Calculated properties

With hybrid DFT (HSE06), we obtain for K₂Mg₂Ge₂O₇ in P-31m a theoretical least direct gap of 5.45 eV and a theoretical band gap with spin-orbit coupling of 5.44 eV.